Simulation summary

r2SCAN+rVV10 with dielectric-dependent hybrid r2SCAN band edges gives an I-42d CuGaTe₂(110)/F-43m CdS(110) stack a valence band offset Ev(CuGaTe₂) − Ev(CdS) of 2.00 eV.

r2SCAN with HSE06 band edges gives WGe₂/4H-SiC(000-1) (remark: this method failed its lab check) an n-type barrier height of 1.82 eV and a p-type barrier height of 1.31 eV.

r2SCAN+rVV10 with HSE06 band edges predicts that a TiN(100) contact to MoSi₂N₄ monolayer (remark: this method failed a lab check: a barrier's change between two contacts, against spectra) has an n-type barrier height of -0.022 eV and a p-type barrier height of 2.399 eV.

r2SCAN+rVV10 gives an I-42d CdSnAs₂(101)/I-42d AgGaTe₂(101) stack, coincidence cell 2 (remark: this method missed its lab check) a valence band offset Ev(CdSnAs₂) − Ev(AgGaTe₂) of 0.11 eV and a conduction band offset Ec(CdSnAs₂) − Ec(AgGaTe₂) of -0.50 eV.

r2SCAN+rVV10 with HSE06 band edges predicts that a R-3m NaInSe₂(10-14)/P-43m Cu₃TaSe₄(100) stack has a valence band offset Ev(NaInSe₂) − Ev(Cu₃TaSe₄) of -0.20 eV and a conduction band offset Ec(NaInSe₂) − Ec(Cu₃TaSe₄) of -0.81 eV.

r2SCAN with hybrid band edges gives amorphous B0.9Al0.1O1.5 on Ge (remark: a learned potential made the glass; this method failed its lab check) a conduction band offset Ec(B₀.₉Al₀.₁O₁.₅) − Ec(Ge) of 5.152 eV and a valence band offset Ev(Ge) − Ev(B₀.₉Al₀.₁O₁.₅) of 4.262 eV.

Measurements on the interface of GaAs with ZnSe find a conduction band offset of 150 meV (ZnSe's edge is the higher, film, MBE ZnSe on n-type GaAs; varies with growth conditions, tunable pump photoreflectance). r2SCAN+rVV10 with dielectric-dependent hybrid r2SCAN band edges gives F-43m GaAs(100) on F-43m ZnSe(100), fit 2 (remark: this method missed its lab check) a conduction band offset Ec(GaAs) − Ec(ZnSe) of -0.64 eV.

r2SCAN+rVV10 predicts that the P-31m Ta₂N(10-10)/Pbcn CaNb₂O₆(010) interface (remark: this method failed a lab check: work of separation) has a separation work of 2.86 J/m².